{"compound": "amorphous Al2O3 with 7.2 OH per nm²", "system": "surface Al atom (bonded to 4 O, and to Cl of the adsorbate; 1.5 Å below the adsorbate-free surface's top heavy atom) beside reacted SiHCl3 (split into Cl2H2OSi (with OH from the slab, with no bond to the surface) and Cl (on Al)), coverage 0.90 per nm²", "method": "PBEsol ΔSCF on r2SCAN+rVV10 geometries", "remark": "its lab check passed, but had no case like this; one small patch, and a learned potential made the glass; the surface is metastable, as it has a lower form; other products may be lower", "core-level Al 2p3/2 binding-energy shift (relative to the substrate's own line) [eV]": 0.10}